First-principles data

Ba2LaNbO6 (space group I4/m, No. 87), neutral lanthanum vacancy (V_La), pure-element reservoirs, 40-atom supercell by DFT-r2SCAN (remark: doubtful: it includes the strain energy of another functional's geometry) -> formation energy E_f 12.39 eV
Ba2CuH6 (space group I4/mmm, No. 139) by OFR2 -> average DOS within approximately ±0.4 eV of the Fermi level 0.136 states/eV per atom
Ra2TeF2(101) surface (space group I4/mmm, No. 139), 8.5 Å thin film by LAK (remark: doubtful: it includes the strain energy of another functional's geometry) -> E_surf 0.54 J/m^2
CaMg2PAs (space group P3m1, No. 156), neutral magnesium vacancy (V_Mg) (next to 1 As and 3 P), supercell of 30 atoms by DD-RSH-CAM (remark: doubtful) -> total spin moment per cell 0.500 μ_B, highest spin magnetic moment among all atomic sites 0.071 μ_B
KGaPo2 (space group I4/mcm, No. 140), germanium-on-gallium substitution (Ge_Ga), 1-in-8 replacement by revPBE0 (remark: doubtful) -> total spin moment per cell 1 μ_B
Nb2PtPd9 (space group P4/mmm, No. 123), neutral platinum antisite on the niobium site (Pt_Nb), supercell of 24 atoms by DFT-r2SCAN -> average DOS within approximately ±0.4 eV of the Fermi level 0.658 states/eV per atom
Sr2IrCu3Ga4 (space group P-4m2, No. 115) by DFT-r2SCAN -> average DOS within approximately ±0.4 eV of the Fermi level 0.463 states/eV per atom
WCo5Pt6(010) surface (space group Cmmm, No. 65), 11.3 Å thin film by DFT-r2SCAN -> average DOS within approximately ±0.2 eV of the Fermi level 0.695 states/eV per atom, near-EF spin polarization -39.02 %, highest spin magnetic moment among all atomic sites 2.135 μ_B